compound, symmetry, method, result
C2CeO6, I-42d, r2SCAN, r2SCAN band gap without spin-orbit coupling 1.39 eV
GaISe, Pca21, r2SCAN+rVV10, gallium electric field gradient (V_zz) -3.45 ×10²¹ V/m²; quadrupole asymmetry parameter for gallium 0.13; magnitude of C_Q(Ga) 14.2 MHz; position of the highest-frequency peak in the gallium NQR spectrum 7.14 MHz; selenium electric field gradient (V_zz) -17.8 ×10²¹ V/m²; quadrupole asymmetry parameter for selenium 0.17
Ca3MgMnO6, R-3c, r2SCAN+U, antiferromagnetic transition temperature 17 K; magnetic transition temperature from mean-field theory (MFT) 25 K; Curie-Weiss temperature θ_CW -21 K; bandwidth of the spin-wave dispersion 4.7 meV; highest magnon speed 2.9 km/s; slowest spin-wave velocity v_sw 1.4 km/s
Cu2InSe4Sn, I-42m, r2SCAN+rVV10, Drude plasma frequency 2.00 eV; rms Fermi velocity ⟨v_F²⟩^(1/2) 3.13 ×10⁵ m/s; product of resistivity and mean free path 40.7 ×10⁻¹⁶ Ω m²; lowest Drude plasma frequency 1.26 eV; highest plasma frequency ω_p in any direction 2.28 eV; product of resistivity and electron mean free path along the most favourable axis 32.7 ×10⁻¹⁶ Ω m²